Computed values

Formula, Space group, Functional, Result
MoMn4Al, "F-43m, cubic", r2SCAN, largest spin moment within a sphere 2.63 μB; best other order less best altermagnet -24 meV per magnetic atom
In5S4, Pa-3, r2SCAN+rVV10 shifted to the HSE06 gap, direct absorption at 589 nm 3.9 per μm; efficiency of an ideal solar cell 0.5 μm thick by direct absorption 17.1 %
SrBiTaO6, "P-31c, trigonal", r2SCAN, mean Bader basin volume (Sr) 18.1 Å³; mean Bader basin volume (Bi) 12.8 Å³; mean Bader basin volume (Ta) 9.1 Å³; mean Bader basin volume (O) 16.3 Å³
Ba2InAlO5, Imma, r2SCAN, quadrupole coupling size (In) 258 MHz; highest NQR line (In) 42.8 MHz; field gradient Vzz (Al) -2.70 ×10²¹ V/m²; field gradient's asymmetry (Al) 0.06; quadrupole coupling size (Al) 9.57 MHz; highest NQR line (Al) 2.87 MHz
CaNbO4, P-1, r2SCAN, bulk modulus 98 GPa
PdAuO2, "P63/mmc, hexagonal", r2SCAN, states at the Fermi level 0.33 per eV per atom
PrPdIn, "P-62m, hexagonal", r2SCAN, states at the Fermi level per eV per atom of its element (Pr 5d) 1.19; states at the Fermi level per eV per atom of its element (Pd 4d) 0.25; states at the Fermi level per eV per atom of its element (In 5s) 0.049; states at the Fermi level per eV per atom of its element (In 5p) 1.01
Rh3Ga4, "R-3m, rhombohedral", r2SCAN, reflectance (450 nm) 43 %; reflectance (550 nm) 56 %; reflectance (633 nm) 58 %; reflectance (650 nm) 58 %